r²SCAN run on AgInSe2 (R-3m), Sn substituting for In, 1 in 7 finished: a-axis lattice constant = 3.969 angstrom, lattice parameter c = 19.88 angstrom, ⟨dNN⟩ (dopant site, 6-fold coordination) = 2.794 angstrom, relative change in volume per atom = 0.123 %
r2SCAN+D3(BJ) run on Zr₂Hf₂Se₃STe₄ (Cm) finished: density of states N(E) averaged over approximately EF ± 0.4 eV = 0.239 states/eV per atom, enthalpy of mixing ΔH_mix from the P-3m1 end members HfZrSe₂Te₂ and HfZrS₂Te₂ = -0.159 meV atom⁻¹
GGA-PBEsol run on Ba₄AsP(101) slab (P4/mmm), 4.4 Å film finished: E_vac − EF = 2.06 eV
r²SCAN run on AlGa₆AsSb₆ (R3m), neutral Al-on-Sb antisite (Al_Sb) (site 5 of 6), 42-atom cell, from the pure elements finished: defect formation energy = 1.79 eV
SevenNet-l3i5 (machine-learned potential) run on V3RuCN (C2) finished: V/N = 11.0 Å^3/atom
r²SCAN run on Al₂AsSb(010) slab (Pmc2₁), 21.7 Å film finished: surface energy per unit area = 0.62 J m-2
MS2 run on In3Al2B3P8 (P222) finished: calculated bandgap = 0.92 eV
r²SCAN run on AlCsTe₂(100) slab (I4/mcm), 9.0 Å film finished: surface energy per unit area = 0.19 J m-2
r²SCAN run on Bi₂FeMgO₆ (R3), substitutional Ca on the Mg site (Ca_Mg), 1 in 4 finished: a-axis lattice constant = 5.604 angstrom, lattice parameter c = 13.97 angstrom, ⟨dNN⟩ (dopant site, 6-fold coordination) = 2.255 angstrom, relative change in volume per atom = 3.619 %
r²SCAN run on InZr₄C₂S (P-6m2), neutral Zr monovacancy (V_Zr) (site 1 of 2), 32-atom cell, from the pure elements finished: defect formation energy = 4.67 eV
r²SCAN run on Cr₂Hf₄CN₅ (P-3m1), neutral N monovacancy (V_N) (next to 6 Cr), 48-atom cell (remark: doubtful) finished: net spin magnetisation per cell = 17.09 μB
r2SCAN+D3(BJ) run on PoSbBr (P3m1), substitutional Bi on the Po site (Bi_Po), 1 in 9 finished: a-axis lattice constant = 4.239 angstrom, lattice parameter c = 6.537 angstrom, ⟨dNN⟩ (dopant site, 3-fold coordination) = 3.001 angstrom, relative change in volume per atom = -1.591 %